{"compound": "low-density a-InGaZnO₄ model with ρ = 4.75 g·cm⁻³", "system": "O atom (bonded to 1 In, 1 Ga and 1 Zn; 2.91 Å from the defect) at interstitial H (charge -1; as a hydroxyl; nearest metals Ga at 2.5 Å, Zn at 2.7 Å, In at 2.8 Å, In at 3.1 Å and In at 3.1 Å)", "method": "DFT (r2SCAN)", "remark": "such values missed their lab check; a learned potential made the glass; metals trap two of the electrons, and in HSE06 such forms are almost never as stable as charge +1; includes a lasting rearrangement of the glass; the sign means little, as η is near 1", "quadrupole coupling C_Q of ¹⁷O [MHz]": 5.14, "field-gradient asymmetry η": 0.90}